Calculated properties

Sr2MnMgO2Se2 (Cm, monoclinic) | r2SCAN | net magnetic moment 0.00 μB/atom